[DFT (r2SCAN)] HfVIr (space group Imma, No. 74), (011) facet: surface energy = 2.83 J/m²
[DFT (r2SCAN)] Zr2Zn3Ga (space group R-3m), (11-23) surface: surface energy = 1.71 J/m²
[DFT (r2SCAN)] CaMgNi₄ (space group F4̄3m, No. 216), (311) facet: surface energy = 1.47 J/m²
[DFT (r2SCAN)] YHf2N3 (space group P63/mmc), (10-10) surface: surface energy = 1.79 J/m²
[DFT (r2SCAN)] Ir₃InGa₂ (space group P3̄m1, No. 164), (011̄1) facet: surface energy = 1.14 J/m²
[DFT (r2SCAN)] Be₄TeO₇ (space group F4̄3m, No. 216), (110) facet: surface energy = 1.28 J/m²
[DFT (r2SCAN)] La₂ZrO₅ (space group Pnma, No. 62), (001) facet: surface energy = 0.96 J/m²
[DFT (r2SCAN)] Ca₃Au₂Bi₂ (space group Immm, No. 71), (001) facet: surface energy = 0.42 J/m²
[DFT (r2SCAN)] Zr₃ZnGa₃ (space group Cmcm, No. 63), (114) facet: surface energy = 1.60 J/m²
[DFT (r2SCAN)] CaRu₂O₆ (space group P3̄1m, No. 162), (0001) facet: surface energy = 0.86 J/m²
[DFT (r2SCAN)] LiPd₂Ag₃ (space group P4/mmm, No. 123), (001) facet: surface energy = 1.03 J/m²
[DFT (r2SCAN)] Fe₄Ga (space group I4/m, No. 87), (121) facet: surface energy = 1.98 J/m²
[DFT (r2SCAN)] tetragonal palladium monosulfide, (110) facet: surface energy = 0.98 J/m²
[DFT (r2SCAN)] Hf₃Zn₃N (space group Fd3̄m, No. 227), (100) facet: surface energy = 2.11 J/m²
[DFT (r2SCAN)] Nb12O29 (space group C2/m), (001) surface: surface energy = 0.58 J/m²
[DFT-PBEsol] Sc₂MgO (space group R3̄m, No. 166), (101̄4) facet: surface energy = 1.08 J/m²